Simulation summary

We ran DFT (r2SCAN) on an O atom (bonded to 1 Ga and 3 Zn; 3.99 Å from the defect) at an O vacancy holding two H (charge +2; as one H on metal and a hydroxyl; the missing O was bonded to 2 In, 1 Ga and 1 Zn; nearest metals Ga at 1.9 Å, Zn at 2.1 Å, In at 2.3 Å, In at 2.5 Å and Zn at 3.3 Å) in amorphous InGaZnO4 quenched at 3 K/ps (remark: such values missed their lab check; a learned potential made the glass) and found that its quadrupole coupling C_Q of ¹⁷O is 2.30 MHz and its field-gradient asymmetry η is 0.51.

When an O atom (bonded to 3 Ga; 2.64 Å from the defect) at interstitial H (charge +1; as a hydroxyl; nearest metals Ga at 2.4 Å, Ga at 2.4 Å, Ga at 2.7 Å, Ga at 2.7 Å and Ga at 2.7 Å) in amorphous Ga2O3 is calculated with DFT (r2SCAN) (remark: such values missed their lab check; a learned potential made the glass), the quadrupole coupling C_Q of ¹⁷O is 4.86 MHz and the field-gradient asymmetry η is 0.19.

When an O atom (bonded to 2 In, 1 Ga and 1 Zn; 3.00 Å from the defect) at an O vacancy holding two H (charge +2; as one H on metal and a hydroxyl; the missing O was bonded to 3 In and 1 Ga; nearest metals Ga at 1.7 Å, In at 2.3 Å, In at 2.6 Å, In at 2.9 Å and In at 3.3 Å) in a-InGaZnO (In:Ga:Zn = 3:1:1) is calculated with HSE06 on r²SCAN geometries (remark: such values missed their lab check; a learned potential made the glass), the quadrupole coupling C_Q of ¹⁷O is -1.55 MHz.

We ran HSE06 on r²SCAN geometries on an O atom (bonded to 2 In and 1 Ga; 3.78 Å from the defect) at an O vacancy holding one H (charge +1; as H on metal; the missing O was bonded to 2 In and 1 Ga; nearest metals Ga at 1.9 Å, In at 2.2 Å, In at 2.4 Å, Ga at 3.0 Å and Ga at 3.4 Å) in a-InGaO (In:Ga = 1:2) (remark: such values missed their lab check; a learned potential made the glass) and found that its quadrupole coupling C_Q of ¹⁷O is 4.49 MHz.

When an O atom (bonded to 2 In and 2 Zn; 3.69 Å from the defect) at an O vacancy holding two H (charge +2; as one H on metal and a hydroxyl; the missing O was bonded to 3 In; nearest metals In at 1.9 Å, In at 2.1 Å, In at 2.3 Å, In at 3.1 Å and Ga at 3.3 Å) in a-InGaZnO (In:Ga:Zn = 2:1:1) is calculated with HSE06 on r²SCAN geometries (remark: such values missed their lab check; a learned potential made the glass; the sign means little, as η is near 1), the quadrupole coupling C_Q of ¹⁷O is 1.50 MHz.

When an O atom (bonded to 3 In at 2.06 to 2.23 Å) in amorphous In2O3 (undefected host, quenched structure no. 4) is calculated with LAK on r²SCAN geometries (remark: such values missed their lab check; a learned potential made the glass), the quadrupole coupling C_Q of ¹⁷O is 5.09 MHz.

When an O atom (bonded to 1 In and 3 Zn; 3.55 Å from the defect) at an O vacancy (charge +2; the missing O was bonded to 4 Zn; nearest metals Zn at 1.9 Å, Zn at 2.0 Å, Zn at 2.1 Å, Zn at 2.5 Å and Zn at 2.9 Å) in a-InZnO (In:Zn = 1:5) is calculated with DFT (r2SCAN) (remark: such values missed their lab check; a learned potential made the glass; the sign means little, as η is near 1), the quadrupole coupling C_Q of ¹⁷O is 1.70 MHz and the field-gradient asymmetry η is 0.97.

When an O atom (bonded to 4 Zn; 3.07 Å from the defect) at an O vacancy (charge 0; the missing O was bonded to 2 In and 1 Zn; nearest metals Zn at 1.6 Å, In at 1.9 Å, In at 2.3 Å, Zn at 2.7 Å and Zn at 3.1 Å) in a-InZnO (In:Zn = 1:3) is calculated with HSE06 on r²SCAN geometries (remark: such values missed their lab check; a learned potential made the glass; it may ionize in a larger cell), the quadrupole coupling C_Q of ¹⁷O is 2.79 MHz.

We ran HSE06 on r²SCAN geometries on an O atom (bonded to 3 In; to 3 In and 1 Zn without the defect; 3.87 Å from the defect) at an O vacancy (charge +2; the missing O was bonded to 4 In; nearest metals In at 2.1 Å, In at 2.2 Å, In at 2.4 Å, In at 2.8 Å and Zn at 3.0 Å) in amorphous In-Zn oxide (In:Zn = 1:2) (remark: such values missed their lab check; a learned potential made the glass; includes a lasting rearrangement of the glass) and found that its quadrupole coupling C_Q of ¹⁷O is 3.66 MHz.

When an O atom (bonded to 3 Ga; 2.16 Å from the defect) at interstitial H (charge +1; as a hydroxyl; nearest metals In at 2.7 Å, In at 2.7 Å, In at 2.9 Å, Ga at 2.9 Å and In at 3.0 Å) in amorphous In-Ga oxide (In:Ga = 1:1) is calculated with DFT (r2SCAN) (remark: such values missed their lab check; a learned potential made the glass), the quadrupole coupling C_Q of ¹⁷O is 4.18 MHz and the field-gradient asymmetry η is 0.26.

We ran HSE06 on r²SCAN geometries on an O atom (bonded to 3 In; 2.26 Å from the defect) at an O vacancy holding two H (charge +2; as one H on metal and a hydroxyl; the missing O was bonded to 4 In; nearest metals In at 2.1 Å, In at 2.2 Å, In at 2.3 Å, In at 2.3 Å and In at 3.4 Å) in a-InGaZnO (In:Ga:Zn = 10:1:1) (remark: such values missed their lab check; a learned potential made the glass) and found that its quadrupole coupling C_Q of ¹⁷O is 2.94 MHz.

When an O atom (bonded to 4 In at 2.12 to 2.23 Å) in a-InZnO (In:Zn = 5:1) (undefected host, quenched structure no. 1) is calculated with HSE06 on r²SCAN geometries (remark: such values missed their lab check; a learned potential made the glass), the quadrupole coupling C_Q of ¹⁷O is 1.21 MHz.